Computed values

Crystal & Symmetry & System & Functional & Remark & Result \\
\hline
Ba-Au-In-Ga compound Ba2Au3In4Ga & P-4m2 & under biaxial strain of -0.5% in the (100) plane & PBEsol & - & electronic DOS in a window of about ±0.2 eV centered on the Fermi energy 0.524 states/eV per atom; ⟨σ∥⟩ (tension positive) -0.507 GPa \\
SnClI & Pnma & - & r2SCAN+rVV10 & - & atomic volume 32 Å3/atom \\
Hf-Nb-Ir compound Hf3Nb3Ir2 & Pmm2 & - & HSE06 & - & calculated energy gap 0.0 eV \\
zirconium boride (ZrB12) & Fm-3m & under biaxial strain of -1% in the (001) plane & LDA & - & electronic DOS in a window of about ±0.4 eV centered on the Fermi energy 0.101 states/eV per atom \\
Cd3Pb2Se4Te & R3m & - & r2SCAN & - & atomic volume 34 Å3/atom \\
ordered Mg0.25Cd0.25Hg0.5Te & I-4m2 & - & MACE-MPA-0 (machine-learned potential) & - & formation energy -0.3 eV per atom \\
niobium titanium molybdenum sulfide (NbTiMoS6) & P3m1 & - & r2SCAN+rVV10 & doubtful: the average over energy may be far from the value at the Fermi level itself, and can even change the other way & electronic DOS in a window of about ±0.2 eV centered on the Fermi energy 0.469 states/eV per atom \\
Cd5OTe4 & I-4m2 & under uniaxial strain of -2.4% in the [001] direction & PBEsol & - & me* 0.05 m0 \\